[optB88-vdW//rev-vdW-DF2] elementary step RhF6* → RhF5* + F* on the I-precovered (7.6 per nm²) Si-terminated RhSi(011) surface of MnP type, axes b < a < c, in-plane cell area 1.58 nm² (remark: the same calculation in rev-vdW-DF2 missed its lab check on clean surfaces' barriers; the layer rearranges into a higher form than its reference, and a lower one may exist; any barrier to entering the layer is left out): energy of the transition state relative to the gas-phase reactant = -4.37 eV
[LAK on r2SCAN geometries] amorphous gallium zinc oxide with an atomic Ga:Zn ratio of 5:1, O atom (bonded to 4 Ga; 3.73 Å from the defect) at interstitial H (charge -1; as H on metal; nearest metals Ga at 1.7 Å, Zn at 1.7 Å, Ga at 3.0 Å, Ga at 3.1 Å and Ga at 3.2 Å) (remark: such values missed their lab check; a learned potential made the glass; usually not the lowest form at this charge; includes a lasting rearrangement of the glass): quadrupole coupling C_Q of ¹⁷O = -1.99 MHz
[r2SCAN on HSE06 geometries] m-hafnium(IV) oxide, tungsten–carbon defect pair (W(Hf)–C(O)), charge +1, spin 1/2, on the O site with 4 Hf at a mean 2.20 Å, about C1 symmetry, nucleus: O with 3 Hf at 2.03 to 2.14 Å, 2.9 Å from the atom with the most spin (remark: this charge is never the stable one; in a test radical the isotropic part was over 25% off the all-electron value): isotropic ¹⁷O hyperfine coupling a = -8.25 MHz, axial ¹⁷O hyperfine coupling b (A∥ = a + 2b) = -3.74 MHz
[r2SCAN on PBEsol geometries] orthorhombic titanium disilicide (space group Fddd), tin atoms randomly occupying silicon lattice sites, 9% of Si sites, equivalent to 6.2 per 100 total lattice sites: rough share of the projected density of states at the Fermi level (on Ti) = 80 %, rough share of the projected density of states at the Fermi level (on Si) = 15 %, rough share of the projected density of states at the Fermi level (on Sn) = 5 %